{"formula": "BaNiAs", "sg": "Cmce, #64", "case": "(110) face, no spin", "xc": "DFT-r2SCAN", "surface formation energy [J/m2]": 0.79}
{"formula": "Pd₂ZrAl", "sg": "P6₃/mmc, #194", "case": "(0001) face", "xc": "DFT-r2SCAN", "surface formation energy [J/m2]": 1.80}
{"formula": "Pt₃Ga₇", "sg": "Im-3m, #229", "case": "(110) face", "xc": "DFT-r2SCAN", "surface formation energy [J/m2]": 1.12}
{"formula": "lead magnesium tungstate", "sg": "Fm-3m, #225", "case": "(110) face", "xc": "DFT-r2SCAN", "surface formation energy [J/m2]": 0.83}
{"formula": "Sr₂Ta₃N₆", "sg": "C2/m, #12", "case": "(001) face", "xc": "DFT-PBE", "surface formation energy [J/m2]": 0.70}
{"formula": "BaAu₅", "sg": "P6/mmm, #191", "case": "(21-32) face", "xc": "DFT-r2SCAN", "surface formation energy [J/m2]": 0.76}
{"formula": "Ta₆CN₂", "sg": "P-31m, #162", "case": "(0001) face", "xc": "DFT-r2SCAN", "surface formation energy [J/m2]": 2.93}
{"formula": "AcRh", "sg": "Fm-3m, #225", "case": "(311) face", "xc": "r2SCAN+rVV10", "surface formation energy [J/m2]": 1.06}
{"formula": "LiYPtSn", "sg": "F-43m, #216", "case": "(111) face", "xc": "DFT-r2SCAN", "remark": "may be polar", "surface formation energy [J/m2]": 1.23}
{"formula": "BaPb3", "sg": "Pm-3m", "case": "(111) surface", "xc": "r2SCAN+rVV10", "surface formation energy [J/m2]": 0.49}
{"formula": "NbAu₂", "sg": "P6/mmm, #191", "case": "(10-11) face", "xc": "DFT-r2SCAN", "surface formation energy [J/m2]": 1.67}
{"formula": "Ni₄Ga₅Sb", "sg": "P3m1, #156", "case": "(0001) face, no spin", "xc": "DFT-r2SCAN", "surface formation energy [J/m2]": 0.61}
{"formula": "cesium nitrite", "sg": "Imm2, #44", "case": "(211) face", "xc": "r2SCAN+rVV10", "surface formation energy [J/m2]": 0.18}
{"formula": "ScCu2TlP2", "sg": "P-3m1", "case": "(0001) surface", "xc": "DFT-r2SCAN", "surface formation energy [J/m2]": 0.24}
{"formula": "B2 RhBe", "case": "(100) face", "xc": "DFT-PBE", "surface formation energy [J/m2]": 2.31}
{"formula": "Y₃Rh₂", "sg": "R-3, #148", "case": "(0001) face", "xc": "r2SCAN+rVV10", "surface formation energy [J/m2]": 1.32}
{"formula": "CuKrI", "sg": "P4/nmm, #129", "case": "(001) face, another cut", "xc": "r2SCAN+D4", "surface formation energy [J/m2]": 0.06}
{"formula": "2H beta-copper(I) thiocyanate", "case": "(10-10) face", "xc": "r2SCAN+rVV10", "surface formation energy [J/m2]": 0.25}
{"formula": "Ba3MgS3Cl2", "sg": "Pnma", "case": "(001) surface", "xc": "r2SCAN+rVV10", "surface formation energy [J/m2]": 0.53}
{"formula": "TiPdPb", "sg": "F-43m, #216", "case": "(100) face", "xc": "r2SCAN+rVV10", "surface formation energy [J/m2]": 1.64}
{"formula": "LuAuSi", "sg": "P-6m2, #187", "case": "(0001) face", "xc": "r2SCAN+rVV10", "surface formation energy [J/m2]": 1.79}
{"formula": "Ca2ScNbSb2", "sg": "P-4m2", "case": "(001) surface", "xc": "r2SCAN+rVV10", "surface formation energy [J/m2]": 0.58}
{"formula": "Hf₃Nb₂Ga₃", "sg": "P6₃/mcm, #193", "case": "(21-30) face", "xc": "DFT-r2SCAN", "surface formation energy [J/m2]": 2.35}
{"formula": "Ta₇Mo₂In", "sg": "P4/nmm, #129", "case": "(001) face", "xc": "r2SCAN+rVV10", "surface formation energy [J/m2]": 0.52}
{"formula": "LaY₃", "sg": "Pm-3m, #221", "case": "(110) face", "xc": "DFT-PBE", "surface formation energy [J/m2]": 0.97}
{"formula": "B2 HfRh", "case": "(211) face", "xc": "r2SCAN+rVV10", "surface formation energy [J/m2]": 2.06}
{"formula": "SrNi₂", "sg": "Fd-3m, #227", "case": "(311) face, no spin", "xc": "DFT-PBE", "surface formation energy [J/m2]": 0.82}
{"formula": "Rb₂Zr₁₁NbTe₈", "sg": "Cmmm, #65", "case": "(001) face", "xc": "DFT-r2SCAN", "surface formation energy [J/m2]": 0.23}
{"formula": "GaAcO₃", "sg": "R-3c, #167", "case": "(10-14) face", "xc": "DFT-r2SCAN", "surface formation energy [J/m2]": 1.27}
{"formula": "alpha-hafnium", "case": "(10-11) face", "xc": "DFT-r2SCAN", "surface formation energy [J/m2]": 1.96}
{"formula": "LaIr2B2", "sg": "Fddd", "case": "(011) surface", "xc": "DFT-PBE", "surface formation energy [J/m2]": 1.61}
{"formula": "B2 CaPd", "case": "(110) face", "xc": "DFT-PBE", "surface formation energy [J/m2]": 0.70}